Task: estimate the GAM result for a hafnium dopant on a niobium site (14-fold site) in Ta$_{2}$Nb$_{2}$W$_{7}$Mo (#156) (sublattice concentration 1/6).
Answer: ΔE$_{sub}$ 0.74 eV

Q: What does HSE06 give for a (010)-oriented surface of Sr$_{2}$AuIn$_{3}$ (#8) (d$_{slab}$ = 7.3 Å)?
A: The calculated bandgap energy is 0.00 eV.